Simulation summary

## La<sub>4</sub>PdAu<sub>3</sub> in Pmm2, orthorhombic
r²SCAN results
stiffness coefficient c<sub>11</sub>: 89.0 GPa
stiffness coefficient c<sub>12</sub>: 56.9 GPa
stiffness coefficient c<sub>13</sub>: 53.8 GPa
stiffness coefficient c<sub>22</sub>: 96.9 GPa
stiffness coefficient c<sub>23</sub>: 64.9 GPa
stiffness coefficient c<sub>33</sub>: 96.4 GPa